First-principles data

Formula, Symmetry, Case, Theory, Remark, Result
C₅Ge₄Si, Cm, "ε_[010] = +0.5%, uniaxial", revTPSS, doubtful, density of states N(E) averaged over approximately EF ± 0.2 eV 0.114 states/eV per atom
CCoReSi₂Y₂, Cm, using the Y₂CoMnCSi₂ cell parameters, GGA-PBEsol, -, density of states N(E) averaged over approximately EF ± 0.2 eV 0.442 states/eV per atom
A15-type GeV₃, -, -, r²SCAN, -, density of states N(E) averaged over approximately EF ± 0.2 eV 1.413 states/eV per atom
Y-Co-In-Ga compound Y₄Co₄InGa, C2, ferromagnetic, rMS-RPBEl, -, density of states N(E) averaged over approximately EF ± 0.2 eV 0.646 states/eV per atom; spin polarisation near the Fermi level 2.77 %; largest single-site spin moment (m_max) 0.688 Bohr magnetons
UAu4Al, F-43m, -, rMS-RPBEl, -, density of states N(E) averaged over approximately EF ± 0.2 eV 1.345 states/eV per atom; spin polarisation near the Fermi level 87.21 %; largest single-site spin moment (m_max) 2.538 Bohr magnetons
calcium nickel phosphide Ca₂Ni₃P, R-3m, -, HSE, -, density of states N(E) averaged over approximately EF ± 0.2 eV 0.389 states/eV per atom
Zr-Ni compound Zr₄Ni, Fmmm, using the Nb₄Ni cell parameters, SOGGA, -, density of states N(E) averaged over approximately EF ± 0.2 eV 1.108 states/eV per atom
GeSbZn, P-3m1, -, r²SCAN, -, density of states N(E) averaged over approximately EF ± 0.2 eV 0.172 states/eV per atom
molybdenum mononitride, P6₃/mmc, sheared by +4.5% between the [0001] and [11-20] axes, GGA-PBEsol, -, density of states N(E) averaged over approximately EF ± 0.2 eV 0.395 states/eV per atom; strain energy Es 14.74 meV atom⁻¹; shear stress 10.65 GPa
cobalt ruthenium phosphide CoRuP₂, P2₁/m, "uniaxial ε_[010] = +1%, ε⊥ = 0", GGA-PBEsol, -, density of states N(E) averaged over approximately EF ± 0.2 eV 0.368 states/eV per atom
Fe-Ir-Ga compound FeIr₃Ga₂, P4/mmm, +2% isotropic strain within the (110) plane, GGA-PBEsol, -, density of states N(E) averaged over approximately EF ± 0.2 eV 0.517 states/eV per atom; spin polarisation near the Fermi level -48.68 %; largest single-site spin moment (m_max) 3.041 Bohr magnetons; mean in-plane stress (negative in compression) 7.075 GPa
Pt-Cu-Sn compound PtCuSn₆, R-3, using the PtAgSn₆ cell parameters, r²SCAN, -, density of states N(E) averaged over approximately EF ± 0.2 eV 0.442 states/eV per atom